Calculated properties

crystal, symmetry, case, method, result
Ge3Ni2Pd2Si, #6, "arsenic atom occupying a silicon lattice site, sublattice concentration 1/4", MACE-MPA-0 (machine-learned potential), substitution energy 0.41 eV
zinc-blende HgTe, -, "neutral tellurium vacancy defect, supercell of 32 atoms", WC, calculated gap between filled and empty levels 0.000 eV